First-principles data

ordered WS1.5Se0.5 (P21/m) was studied in PBE+D3(BJ), where its total energy with respect to the Pmm2-ordered phase equals -0.276 meV/atom.